Calculated properties

WC gives the barium tin chloride BaSnCl4 (No. 166) a mean electron effective mass of 0.77 m_e.